Calculated properties

* otherwise H-covered Si(001)-2×1 with unrebonded SB steps, reaction AsH2C(CH3)3(g) → AsHC(CH3)3* + H* (dissociative adsorption) at two neighbouring atoms of a step's edge (bare Si and bare Si), 4.73 nm² cell: HSE06-D3(BJ)//r2SCAN+rVV10 (remark: r2SCAN+rVV10 missed its lab check on barriers; a spin crossing wasn't calculated) activation barrier (from the adsorbed state) 0.12 eV, transition-state energy (relative to the separated reactants) -1.30 eV, reverse barrier (from an intermediate) 1.55 eV
* second transition state for Ge–Sn bond breaking in GeSn etching by liquid water (cluster model GeH2(OH)-SnH3), 3 further explicit waters, in pure water, direct path with no adduct; at this point: H transfer: B3LYP-D4/C-PCM Ge-Sn distance (bond to the leaving group) 4.272 Å, magnitude of the imaginary frequency 1321 cm-1
* bare bixbyite In2O3(111) surface, reaction In* + 3 HCl(g) + PEt3(g) → In vacancy holding 3 H + InCl3(PEt3)(g) at a top In atom (originally bonded to 5 O), 1.78 nm² supercell: ωB97M-V//r2SCAN+rVV10 (remark: not checked against measurements; the last uptake includes an O atom's return to its site) overall reaction energy per atom removed -3.00 eV
* the reaction CH3C(O)CHC(CH2)O* + O* → CH2C(O)CHC(CH2)O* + OH* on Rh(111): rev-vdW-DF2 (remark: this method missed its lab check; the barrier may be too low, as DFT didn't follow the whole path) activation barrier from the separately adsorbed reactants 0.85 eV